DFT results

a (10-10)-oriented Sc2AlN3 surface [#164] (t_film = 10.7 Å) was studied in vdW-DF, where its ionization potential equals 3.77 eV.

Within PBEsol, a (10-10)-oriented Mo3CP2 surface [#155] (t_film = 9.4 Å) is found to have an electron work function of 4.44 eV.

Within PBEsol, an aluminum-for-zinc substitution (site 1 of 5) in Cd3Zn5S8 [#156] (1 out of 15) is found to have a lattice parameter a of 3.904 Å, a c-axis lattice parameter of 25.96 Å, a mean distance between the dopant and its 4 nearest neighbours of 2.308 Å and a relative change in volume per atom of 0.921 %.

Within HSE06@PBE, Zn2GeO4 [I-42d] is found to have a calculated largest gap near EF of 3.853 eV and a calculated HOMO-LUMO gap of 3.853 eV. In experiments on Zn2GeO4 (R-3), the band gap is 4.68 eV.

Within PBE, Mn3Ti2NbP6 [#162] is found to have a formation enthalpy of -0.81 eV atom⁻¹.

CaZrGa2Pb2 [#38] was studied in PET-MAD-S 1.6 (machine-learned potential) (remark: without LO-TO splitting), where its maximum zone-center phonon frequency (no LO-TO splitting) equals 202 1/cm.

Within LDA+U, a sheet of VOCl [Pmmn] (1 layer) is found to have a maximum spin magnetic moment on a single atom of 1.853 μB.

An ultrathin sheet of ZnPbO2 was studied in HSEsol, where its calculated VBM–CBM gap equals 2.91 eV.